First-principles data

Crystal	Symmetry	Theory	Magnetic moment [μ_B/atom]
Sr15MgSc32O64	Fmm2	r²SCAN	0.00
BiSc3Te2	Cmcm	PBEsol	0.00
ThRu3Si2	P6/mmm	r²SCAN	0.00
Sr15In16GeO40	P1	r2SCANh	0.00
SiTe3	Pnma	r²SCAN	0.00
manganese(III) oxychloride	P21/m	r2SCAN+rVV10	0.00
Hf6C5Cl	C2/m	r²SCAN	0.00
HgIn2SiAs4	I-42m	HSE06+D3	0.00
SrCu2Sb2	P4/nmm	r²SCAN	0.00
Zr2Co17	R-3m	r²SCAN	1.45
Ag2HgGeSeS3	Pc	r²SCAN	0.00
Ca2TiO4	I4/mmm	HSE06	0.00
wolframite-type magnesium molybdate	P2/c	HSE06	0.00
Cs3W2N5	I41	r²SCAN	0.00
Ba2AuScO4	P4/mmm	r²SCAN	0.00
Mg5Te4Se	I-4	r2SCAN+rVV10	0.00